DFT results

With r2SCAN+rVV10, we obtain for the (110) surface of Ac5InTe4 [I4/m] a surface energy of 0.70 J/m2.
With r²SCAN, we obtain for SrZn4Ge [P-6m2] a net magnetic moment of 0.00 μB/atom.
With r2SCAN+rVV10, we obtain for SrLa3Te4 [Pm-3m, cubic] a width of the hyperbolic range of photon energy of 0.00 eV, a chroma C* of 23, a lightness L* of 40, a redness a* of 21, a yellowness b* of -10 and a least plasma energy over polarisations of 4.31 eV.
Calculations on Se8S [P2/c, monoclinic] (temperature: 600, bands: hse06, carriers: electrons, doping: 19) with AMSET without the carriers' screening of phonons (r2SCAN's bands fitted to HSE06's, with spin-orbit coupling) yield a mobility of electrons at 600 K by AMSET of 74 cm²/(V s), a mobility of electrons at 600 K by AMSET along the second-best axis of 38 cm²/(V s), a share of polar phonons in the pure crystal's scattering of electrons at 600 K of 56 %, a rate at which polar phonons scatter electrons in the pure crystal at 600 K of 25.9 per ps, a mobility with 10¹⁹ electrons per cm³ at 600 K by AMSET of 43 cm²/(V s) and a conductivity with 10¹⁹ electrons per cm³ at 600 K by AMSET of 70 S/cm.
Calculations on Mn3Ni2Zn [P-3m1, trigonal] with G0W0 from PBEsol yield a lifetime of electrons at 2 eV by G0W0 from PBEsol of 2.6 fs, an inelastic mean free path of electrons at 2 eV by G0W0 from PBEsol of 0.8 nm, an inelastic mean free path of electrons at 5 eV by G0W0 from PBEsol of 1.0 nm, a lifetime of holes at 2 eV by G0W0 from PBEsol of 3.5 fs, an inelastic mean free path of holes at 2 eV by G0W0 from PBEsol of 0.4 nm and a ratio of majority to minority electrons' paths at 2 eV by G0W0 from PBEsol of 22.6.
With r²SCAN, we obtain for Fe8Co7Ni(110) [P4/mmm, tetragonal] a work function of 4.90 eV.
With r²SCAN, we obtain for InGa2N3 [Cmc21, orthorhombic] a calculated band gap of 1.38 eV.
Calculations on Ag2Hg3Ge3S6 [I-4m2, tetragonal] with r2SCAN+rVV10 yield a width of the hyperbolic range of photon energy of 0.51 eV, a chroma C* of 7, a lightness L* of 61, a redness a* of 7, a yellowness b* of -1 and a least plasma energy over polarisations of 0.17 eV.
With r²SCAN, we obtain for PdPo7O16 [P-1, triclinic] a formation energy of -0.97 eV/atom.
With HSE, we obtain for ZrTeSe2 [Pm, monoclinic] a complexity factor of the holes in HSE06 of 3.9, a hole mass in HSE06, in the lightest direction of 0.22 mₑ, a hole mass in HSE06, in the heaviest direction of 3.64 mₑ, a least vertical distance from the holes' band to the next, near its edge, in HSE06 of 0.07 eV, an assured complexity factor of the holes in HSE06 of 3.9 and an assured density-of-states mass of the holes in HSE06 of 1.33 mₑ.
Calculations on ZnGa3Al2As6 [P31m] with r2SCAN, for the best-conducting or the mean polarisation (remark: above a zero of ε1 at 0.71 eV that is too damped to count) yield an energy of the lowest plasmon for the best-conducting or the mean polarisation of 15.99 eV.
With r²SCAN, we obtain for HfW24O50 [P3] a density of 10.95 g/cm³, an energy above competing phases of 23 meV/atom and a cohesive energy of 6.68 eV/atom.
With strained cells' levels (r2SCAN, without spin-orbit coupling), we obtain for CdSb2 [Pna21, orthorhombic] a holes' deformation potential of 1.0 eV.
With r2SCAN+rVV10, we obtain for Cd8Te7Se [F-43m] a lattice thermal conductivity along a at 300 K by the Boltzmann equation in r2SCAN of 3.76 W/(m K), a lattice thermal conductivity along b at 300 K by the Boltzmann equation in r2SCAN of 3.76 W/(m K), a lattice thermal conductivity along c at 300 K by the Boltzmann equation in r2SCAN of 3.76 W/(m K), a free path beyond which half of the heat is carried at 300 K by the Boltzmann equation in r2SCAN of 112.2 nm, a mean lattice thermal conductivity with one isotope of each element at 300 K by the Boltzmann equation in r2SCAN of 3.81 W/(m K) and a share of the heat-carrying phonons' scattering that is by four-phonon collisions at 300 K by the Boltzmann equation in r2SCAN of 30.8 %.
Calculations on Cu4AgSn [F-43m, cubic] with r2SCAN, quasi-harmonic to first order yield a mean linear thermal expansion at 300 K by r2SCAN of 19.7 10⁻⁶/K, a mean Grüneisen parameter at 300 K by r2SCAN of 2.52 and a thermal pressure coefficient at 300 K by r2SCAN of 7.13 MPa/K.
With HSE, we obtain for wolframite-type gallium tantalate a calculated least direct gap of 5.41 eV, a density of 8.22 g/cm³ and an energy above competing phases of 9 meV/atom.